First-principles data

| crystal | symmetry | system | method | activation barrier for sodium vacancy migration in three dimensions [eV] |
|---|---|---|---|---|
| chalcopyrite-type NaPN2 | - | ion: Na, by: vacancy, directions: 3 | r2SCAN (on a learned potential's structures, which DFT didn't relax again where its forces were small, with any size correction from that potential's own relaxations) | 0.39 |
| NaCdF3 | R3c | ion: Na, by: vacancy, directions: 3 | r2SCAN (on a learned potential's structures, which DFT didn't relax again where its forces were small, with any size correction from that potential's own relaxations) | 0.98 |